Calculated properties

[LAK on r²SCAN geometries] amorphous InGaZnO4, O atom (bonded to 3 In at 2.07 to 2.26 Å), defect-free, quenched sample 7 (remark: such values missed their lab check; a learned potential made the glass): ¹⁷O quadrupolar coupling constant C_Q = 4.86 MHz